Calculated properties

[DFT-r2SCAN] Pd4As (No. 114), (001) facet, 11.3 Å film: surface energy per unit area = 1.54 J m⁻²
[TM] BiSnSe3 (No. 11), (010) facet, 8.1 Å film (remark: doubtful: it includes the strain energy of another functional's geometry): surface energy per unit area = 0.31 J m⁻²
[EAM (force field)] Heusler AlNi2Ta, (110) facet, 6.3 Å film: surface energy per unit area = 1.56 J m⁻²
[optPBE-vdW] delta-Al3Pd2, (11-20) facet, 8.4 Å film: surface energy per unit area = 1.38 J m⁻²
[HSE12] Al2PdZr2 (No. 127), (100) facet, 12.9 Å film (remark: doubtful: it includes the strain energy of another functional's geometry): surface energy per unit area = 2.06 J m⁻²
[DFT-r2SCAN] In3AsS3 (No. 8), (010) facet, 8.1 Å film: surface energy per unit area = 0.41 J m⁻²
[DFT-PBEsol] IrTi4Zr (No. 12), (100) facet, 16.1 Å film: surface energy per unit area = 2.44 J m⁻²
[MACE-MPA-0 (machine-learned potential)] CaIr2SiGe (P4/nmm), (100) surface, 8.3 Å film: surface energy per unit area = 1.24 J m⁻²
[PET-OMat-S (machine-learned potential)] Sn2Pt3 (No. 62), (001) facet, 8.8 Å film: surface energy per unit area = 0.66 J m⁻²
[DFT-r2SCAN] Ga2GeS (No. 122), (110) facet, 7.9 Å film: surface energy per unit area = 0.66 J m⁻²
[DFT-r2SCAN] MnMoAs (No. 216), (110) facet, 5.9 Å film (remark: doubtful): surface energy per unit area = 1.86 J m⁻²
[DFT-HSE06] YHf2Rh3 (P4/mmm), (101) surface, 9.2 Å film (remark: doubtful: it includes the strain energy of another functional's geometry): surface energy per unit area = 1.94 J m⁻²
[DFT-HSE06] L12 Rh3V, (111) facet, 6.5 Å film (remark: doubtful: it includes the strain energy of another functional's geometry): surface energy per unit area = 2.63 J m⁻²
[mBEEF] Au5In2 (C2/c), (110) surface, 9.6 Å film (remark: doubtful: it includes the strain energy of another functional's geometry): surface energy per unit area = 0.44 J m⁻²
[DFT-r2SCAN] ordered InAs0.8Sb0.2 (No. 44), (100) facet, 6.6 Å film: surface energy per unit area = 0.57 J m⁻²
[BEEF-vdW] AgPd2Ca3 (No. 123), (110) facet, 5.0 Å film (remark: doubtful: it includes the strain energy of another functional's geometry): surface energy per unit area = 0.64 J m⁻²
[DFT-r2SCAN] ordered In0.5Al0.5S (No. 140), (100) facet, 11.7 Å film: surface energy per unit area = 0.17 J m⁻²
[DFT (LDA)] θ-CuAl2, (101) facet, 3.8 Å film (remark: doubtful: it includes the strain energy of another functional's geometry): surface energy per unit area = 1.40 J m⁻²
[DFT-HSE06] MoZr5 (No. 123), (101) facet, 9.5 Å film (remark: doubtful: it includes the strain energy of another functional's geometry): surface energy per unit area = 1.88 J m⁻²
[DFT-PBEsol] InPd2 (No. 62), (001) facet, 4.1 Å film: surface energy per unit area = 1.46 J m⁻²
[SevenNet-l3i5 (machine-learned potential)] V2Hf2C3 (No. 12), (001) facet, 14.9 Å film: surface energy per unit area = 2.25 J m⁻²
[DFT (LDA)] HgTl2SiTe4 (No. 121), (001) facet, 7.0 Å film (remark: doubtful: it includes the strain energy of another functional's geometry): surface energy per unit area = 0.68 J m⁻²
[DFT-HSE06] Cu5Au6 (No. 71), (001) facet, 17.8 Å film (remark: doubtful: it includes the strain energy of another functional's geometry): surface energy per unit area = 1.05 J m⁻²
[DFT-HSE06] SrO3 (No. 41), (100) facet, 11.7 Å film: surface energy per unit area = 0.48 J m⁻²